Computed values

| Crystal | Case | Functional | Remark | Solute binding energy relative to a substitutional site in bulk MoSi2, negative if bound [eV] |
|---|---|---|---|---|
| Co substituting for Mo at the (114)[1-10] symmetric tilt grain boundary in C11b MoSi2 | substituting on the most compressed Mo site, one solute atom per 0.81 nm² | DFT (r2SCAN) | not checked against measurements | -0.11 |